Computed values

Crystal  Space group  Case  Method  Remark  Result
C2H4S2  Pna21  at 1.5 GPa  vdW-DF  -  V/N 13.4 Å³ per atom
NbWSi2C4  P3m1  -  DFT (PBEsol)  -  formation energy from the elements 0.12 eV per atom
L12 VRh3  -  +1.6% biaxial strain in the (001) plane  PET-MAD-S 1.6 (machine-learned potential)  -  energy difference ΔE with respect to the unstrained lattice 7.845 meV/atom; average in-plane stress (tensile positive) 5.775 GPa
CaPdAgSi2 (calcium palladium silver silicide)  I-4m2  -  DFT (PBEsol)  without LO-TO splitting  top zone-centre optical mode 421 1/cm
ordered MgS0.8Te0.2  I-4  -  MACE-MPA-0 (machine-learned potential)  -  V/N 25.2 Å³ per atom
Ca2LaNbO6 (calcium lanthanum niobium oxide)  C2/m  -  DFT (PBEsol)  -  theoretical E_gap 3.01 eV
Nb3TiC2Ge2  P3m1  -  PET-MAD-S 1.6 (machine-learned potential)  -  formation energy from the elements -0.70 eV per atom
La2SnO2 (lanthanum tin oxide)  I4/mmm  -  DFT (r2SCAN)  -  DOS within ~0.2 eV of E_F 0.354 states/eV per atom